Computed values

r²SCAN+rVV10 gives a tin-for-selenium substitution (Sn_Se) in rhombohedral Bi2Se3 [R-3m] (at the 6c position, 3 × Bi at ⟨d⟩ = 2.85 Å) (remark: this charge state isn't settled) a local magnetic moment on the Sn atom in charge state +3, within its PAW sphere of 0.08 μB and a local magnetic moment on the Sn atom in charge state -1, within its PAW sphere of 0.16 μB.